DFT results

(0001) face of beta-Si3N4 bearing 6.0 NH2 and 6.0 NH species per square nanometre, surface N atom (bonded to H and Si, and to B of the adsorbate; donating an H bond to N; level with the adsorbate-free surface's top heavy atom) beside the adsorbed product of the step N-BCl2* + N2H4 → N-BCl(NHNH2)* + HCl (earlier: BCl3 binds at N-H and loses Cl as HCl), coverage 0.67 per nm² / r2SCAN on r2SCAN+rVV10 geometries (remark: the product may have lower forms) / Bader atomic charge q(N) in the electronic ground state -2.00 e / Bader atomic charge q(N) in the core-hole final state, hole charge counted -1.58 e
bare (-111) surface of monoclinic ZrO2, N atom (in C4H12HfN2; bonded to 2 C and Hf, and to Zr of the surface; one of 2 alike) of the adsorbed product of the step Hf(NMe2)3* → Hf(NMe2)2* + NMe2* (earlier: Hf(NMe2)4 dissociates at its bond to NMe2), coverage 0.75 per nm² / r2SCAN on r2SCAN+rVV10 geometries (remark: the product may have lower forms) / Bader atomic charge q(N) in the electronic ground state -1.33 e / Bader atomic charge q(N) in the core-hole final state, hole charge counted -1.22 e / Bader electron gain ΔN of the adsorbate in response to core ionization (overestimates the transferred charge) 0.26 / range of initial-state N 1s core-level shifts among like atoms (max − min) 0.20 eV
GaN(0001), with NH2 on three in four of the top Ga atoms and NH3 on the rest, surface N atom (bonded to 3 H and Ga; donating 2 H bonds to N, donating an H bond to O; 0.1 Å below the adsorbate-free surface's top heavy atom) beside reacted hexafluoroacetylacetone (enol) (split into C5HF6O2 (with no bond to the surface) and H (on N)), coverage 0.95 per nm² / r2SCAN on r2SCAN+rVV10 geometries (remark: the slab has an unscreened polarization field; other products may be lower) / Bader atomic charge q(N) in the electronic ground state -1.41 e / Bader atomic charge q(N) in the core-hole final state, hole charge counted -1.36 e
bare (110)-oriented tungsten surface, N atom (bonded to 2 C and Ta; one of 2 alike) of intact adsorbed Ta(NMe2)5, coverage 0.88 per nm² / r2SCAN on r2SCAN+rVV10 geometries (remark: partly dissociated, with a bond stretched by over 18%; at best metastable, as a reacted form is lower) / Bader atomic charge q(N) in the electronic ground state -1.24 e / range of initial-state N 1s core-level shifts among like atoms (max − min) 0.13 eV